First-principles data

rev-vdW-DF2 predicts that AbA-BcB-AbA-BcB-stacked 4-layer WSe2 (sites labeled bottom to top, uppercase for anions, carriers induced equally by top and bottom gates, Fermi-Dirac occupations at 300 K, frozen geometry, potential in the vacuum above minus that below, each extrapolated to midway between the highest and lowest atoms) (remark: the same calculation in r2SCAN+rVV10 missed its lab check) has an electrostatic potential step with 3×10¹³ electrons per cm² of -33.5 mV. r2SCAN+rVV10 gives a 4-layer stack of InSe in AbbA BccB AbbA BccB stacking (sites labeled bottom to top, uppercase for anions, carriers induced equally by top and bottom gates, Fermi-Dirac occupations at 300 K, frozen geometry, potential in the vacuum above minus that below, each extrapolated to midway between the highest and lowest atoms) (remark: this method missed its lab check) an electrostatic potential step with 3×10¹³ electrons per cm² of -6.7 mV.